Simulation summary

Compound  Symmetry  Method  Remark  Highest optical phonon frequency at Γ [cm^-1]
calcium chloride  P42/mnm, tetragonal  r²SCAN+rVV10  has imaginary modes; without LO-TO splitting  259
ordered Mg0.25Hg0.5Cd0.25Te  I-42m, tetragonal  r²SCAN+rVV10  without LO-TO splitting  250
Bi2Sr2O5  Ima2, orthorhombic  r²SCAN  has imaginary modes; without LO-TO splitting  571
Sr3CoC3N3  P63/m, hexagonal  r²SCAN  without LO-TO splitting  1780
NaNbO2  P63/mmc  r²SCAN  without LO-TO splitting  698
YAg3P2S8  C2/c  r²SCAN  without LO-TO splitting  576
AuMgRbTe2  Cmme, orthorhombic  r²SCAN+rVV10  has imaginary modes; without LO-TO splitting  293
ZnSrBaP2  Cmc21, orthorhombic  r²SCAN+rVV10  without LO-TO splitting  280
NiNb4P  P4/mcc, tetragonal  r²SCAN  without LO-TO splitting  377
barium hexafluorohafnate  Cmme, orthorhombic  r²SCAN  has imaginary modes; without LO-TO splitting  565
CaMg3O4  Pmmm  r²SCAN  without LO-TO splitting  604
VLi2F6  P42/mnm, tetragonal  r²SCAN+U  without LO-TO splitting  694
LiNiAsO4  Pnma  r²SCAN+U  without LO-TO splitting  886
PtCoSr3O6  C2/c, monoclinic  r²SCAN+U  has imaginary modes; without LO-TO splitting  636
Al4GaCuSe8  P-42m, tetragonal  r²SCAN  without LO-TO splitting  423
Ag2HgGeO4  Fmm2  r²SCAN  has imaginary modes; without LO-TO splitting  733
Ti6Al2C  Fm-3m  r²SCAN  without LO-TO splitting  608
WC-type zirconium monotelluride  -  r²SCAN  without LO-TO splitting  203
Ba2BiRuO6  Fm-3m  r²SCAN  has imaginary modes; without LO-TO splitting  707
Zr2HfC3  P-3m1, trigonal  r²SCAN  without LO-TO splitting  658
V3Mn2O8  C2/m, monoclinic  r²SCAN+U  without LO-TO splitting  690
CsAc3F10  Fm-3m  r²SCAN  without LO-TO splitting  437
sodium tetrafluoroaluminate  Cmcm, orthorhombic  r²SCAN  has imaginary modes; without LO-TO splitting  689
NaCrSeS  R3m  r²SCAN  without LO-TO splitting  321